r2SCAN predicts that AlRe2V2W (Imm2, #44) (superlattice, 1/1 stacking) has a mean distance from V to its 6 nearest neighbours of 2.485 Å.
r2SCAN gives C2NbV (Pmmm, #47) (superlattice, 3/3 stacking) a mean distance from V to its 6 nearest neighbours of 2.130 Å.